Calculated properties

When Tc$_3$Fe$_9$Co (P1, triclinic) is calculated with r²SCAN, the maximum atomic magnetic moment μ$_{max}$ is 2.86 μB, the net magnetization is 0.00 T, the unsigned degree of spin polarisation at E$_F$ is 0.00 % and the energy by which FM order is favored over the best competing order is -7 meV per magnetic atom.